Simulation summary

Q: What does PBEsol give for the (11-20) face of TbNaS2 (R-3m) (4.0 Å thick film)?
A: The avg. NN distance r_NN is 2.597 angstrom, the slab thickness between the outermost nuclei is 2.101 angstrom and the shortest interatomic distance is 2.549 angstrom.

Q: What does HSEsol give for a film, in (010) orientation, of Ru2WV3 (around 13 Å thick, {110} surface in the parent cubic setting, substitutional Mn on the outermost Ru sites)?
A: The calculated energy band gap is 0.00 eV.

Task: estimate the HSE06 result for a germanium-on-arsenic substitution (GeAs) in SnAu2Ba2As (P-6m2) (1 out of 4).
Answer: ΔE_sub 1.18 eV

Task: estimate the GW (G0W0 from r2SCAN) result for a two-dimensional structure of Mo2SSeTe2 (C2/m) (2-layer).
Answer: calculated energy band gap 1.16 eV

Task: estimate the rVV10 result for a gallium-on-tantalum substitution (GaTa) in gamma′-Co3Ta (1 out of 8).
Answer: N(E) within ~0.4 eV of E_F 1.262 states/eV per atom

Q: What does PET-OMAD-S (machine-learned potential) give for WV2Si2 (P4/mbm)?
A: The c44 is 124.0 GPa, the VRH Poisson's ratio is 0.281, the longitudinal acoustic velocity (polycrystalline average) is 6.397 km/s, the v_t (polycrystal) is 3.528 km/s and the Debye temperature Θ_D from the average sound velocity is 495.4 K.

Task: estimate the SOGGA result for an indium-on-iridium substitution (InIr) in Ni7Ir (Fm-3m) (1 out of 4) (remark: doubtful: it includes the strain energy of another functional's geometry).
Answer: ΔE_sub -0.17 eV

Q: What does r²SCAN give for the (100) surface of CdSn4Se5 (I4/m) (9.3 Å film)?
A: The valence band maximum below the vacuum level is 4.49 eV.